Nb4TaSb2Te2 (space group Cm, no. 8); r2SCAN+rVV10; density 9.01 g/cm³; E_compound − E_competing phases 30 meV atom⁻¹; E_coh per atom 5.46 eV/atom; density of states at the Fermi level 0.52 per eV per atom
SrCe2N3 (space group P-3m1); r²SCAN; density 6.66 g/cm³; E_coh per atom 5.51 eV/atom; density of states at the Fermi level 0.799 per eV per atom
SrHfN2 (space group P4/nmm); r²SCAN; density 7.33 g/cm³; E_compound − E_competing phases -93 meV atom⁻¹; E_coh per atom 6.05 eV/atom
Ba2BH4Br3 (space group R3m, no. 160); r2SCAN+rVV10; density 4.03 g/cm³; E_coh per atom 3.85 eV/atom
V2ZnO6 (space group C2, no. 5); r2SCAN+rVV10; density 3.21 g/cm³; E_coh per atom 5.50 eV/atom
InFeZnO4 (space group R3m, no. 160); r²SCAN; density 6.03 g/cm³; E_compound − E_competing phases 10 meV atom⁻¹; E_coh per atom 4.56 eV/atom
ZnBa2Se3 (space group Pnma, no. 62); r2SCAN+rVV10; density 5.40 g/cm³; E_compound − E_competing phases -16 meV atom⁻¹; E_coh per atom 4.26 eV/atom
KLiSiF6 (space group P312); r²SCAN; density 2.57 g/cm³; E_compound − E_competing phases 9 meV atom⁻¹; E_coh per atom 4.77 eV/atom
BaLiSb (space group Pnma, no. 62); r2SCAN+rVV10; density 4.83 g/cm³; E_compound − E_competing phases 5 meV atom⁻¹; E_coh per atom 3.36 eV/atom
TiCs2F6 (space group P-3m1, no. 164); r²SCAN; density 4.27 g/cm³; E_compound − E_competing phases -49 meV atom⁻¹; E_coh per atom 4.81 eV/atom; vs measured: density = 4.1 g/cm³
Ac2GeCl2 (space group P-3m1, no. 164); r2SCAN+rVV10; density 6.32 g/cm³; E_compound − E_competing phases -22 meV atom⁻¹; E_coh per atom 4.89 eV/atom
tetragonal ZrH2; r²SCAN; density 5.64 g/cm³; E_compound − E_competing phases -58 meV atom⁻¹; E_coh per atom 4.09 eV/atom; density of states at the Fermi level 0.18 per eV per atom; vs measured: density = 5.616 g/cm³ (tetragonal), cohesive energy = 4.19 eV per atom
La3MoO9B (space group P63, no. 173); r2SCAN+rVV10; density 6.09 g/cm³; E_compound − E_competing phases -16 meV atom⁻¹; E_coh per atom 6.91 eV/atom
MoVNaO6 (space group P21/m, no. 11); r²SCAN; density 3.78 g/cm³; E_compound − E_competing phases -7 meV atom⁻¹; E_coh per atom 5.48 eV/atom
Pt2Pd2HgS5 (space group C2/c, no. 15); r2SCAN+rVV10; density 8.31 g/cm³; E_coh per atom 4.16 eV/atom
CrAgKO4 (space group P63, no. 173); r2SCAN+rVV10; density 3.77 g/cm³; E_compound − E_competing phases 52 meV atom⁻¹; E_coh per atom 4.38 eV/atom